Simulation summary

* intermediate in the aqueous cleavage of the Si-C bond of Si(OH)3-CH3 (a cluster model of a low-k organosilicate) by HF, no further explicit waters, etchant at 1 mol/L, associative path; at this point: adduct: B3LYP-D4/C-PCM Si(central)–C(leaving) bond length 1.862 angstrom, new-bond length d(Si–F) 1.730 angstrom, entering group–reaction centre–leaving group bond angle 94 degrees
* the second intermediate in the aqueous cleavage of the Si-C bond of Si(OH)2F-CH2SiH3 (a cluster model of SiC or SiCO) by two HF, 3 further explicit waters, etchant at 1 mol/L, its parts already together, associative path; at this point: adduct: B3LYP-D4/C-PCM Si(central)–C(leaving) bond length 1.899 angstrom